Calculated properties

Calculations on the reaction Ru(dmpd)* → Ru(CH3C(CH2)CHC(CH2)CH2)* + H* on Ru(10-15) (dmpd: 2,4-dimethylpentadienyl) with harmonic transition-state theory on r²SCAN+rVV10//rev-vdW-DF2 (remark: the same calculation in rev-vdW-DF2 missed its lab check on barriers) yield a log10 of the forward rate constant in s⁻¹ (200 °C) of 7.9, a log10 of the forward rate constant in s⁻¹ (300 °C) of 8.8, a log10 of the forward rate constant in s⁻¹ (400 °C) of 9.3 and a log10 of the backward rate constant in s⁻¹ (300 °C, per site at unit coverages) of 5.4.
With harmonic transition-state theory on optB88-vdW//rev-vdW-DF2, we obtain for the reaction Mo(CH2CHCH2)Cp(CO)2* → Mo(cyclo[CCHCHCHCH])(CH2CHCH2)(CO)2* + H* on Mo(110) precovered with 1.7 CH2CHCH2 per nm² (periodic surface cell of 1.75 square nanometres) (remark: the same calculation in rev-vdW-DF2 missed its lab check on clean surfaces' barriers; an adsorbed state may be short-lived; may be too fast, as any rise to the separated fragments isn't counted) a log10 of the forward rate constant in s⁻¹ (200 °C) of 1.4, a log10 of the forward rate constant in s⁻¹ (300 °C) of 3.3 and a log10 of the forward rate constant in s⁻¹ (400 °C) of 4.7.